Calculated properties

Formula; Symmetry; Case; Method; Remark; Result
ordered AgCdIn0.5Ga0.5; No. 6; -; r2SCAN meta-GGA; -; "d_min(Cd–first shell) 2.885 angstrom; longest Cd bond length in the first coordination shell 3.579 angstrom"
VFe8; I4/mmm; +1.5% biaxial strain in the (001) plane; DFT (PBEsol); doubtful; "electronic DOS in a window of about ±0.2 eV centered on the Fermi energy 0.694 states/eV per atom; degree of spin polarisation around E_F 23.11 %; largest local spin magnetic moment μ_spin 2.216 Bohr magnetons; energy relative to the unstrained structure 4.428 meV per atom; avg. in-plane stress (+ = tension) 4.458 GPa"
CrAl4; No. 87; spins alternating (001) planes; DFT (PBEsol); -; V/N 14.3 Å³/atom
Al3In3P2N3Sb; Pmm2; -0.5% biaxial strain in the (100) plane; MVS; -; electronic DOS in a window of about ±0.4 eV centered on the Fermi energy 0.202 states/eV per atom
Ba2ZnAl; Imm2; -1.5% biaxial strain in the (100) plane; r2SCAN meta-GGA; -; avg. in-plane stress (+ = tension) -0.997 GPa
GePb3; Pmmn; -; DFT-LDA; -; electronic DOS in a window of about ±0.2 eV centered on the Fermi energy 0.258 states/eV per atom
V3Al; Cmcm; -; optB88-vdW; doubtful: the average over energy may be far from the value at the Fermi level itself, and can even change the other way; electronic DOS in a window of about ±0.2 eV centered on the Fermi energy 0.773 states/eV per atom
C9H7N3; No. 2; -; r2SCAN+D3(BJ); -; calculated energy band gap 2.09 eV